Crystal  Space group  Method  Result
HfNb2Si6  C222  PBEsol  compression modulus 174 GPa
Ta5ZrCN2  P3m1  PET-OMat-S (machine-learned potential)  polycrystalline shear modulus in the Voigt-Reuss-Hill approximation 101.3 GPa; Young's modulus (Voigt–Reuss–Hill average) 264.5 GPa; C11 378.6 GPa; C12 126.6 GPa; C13 157.7 GPa; C33 409.9 GPa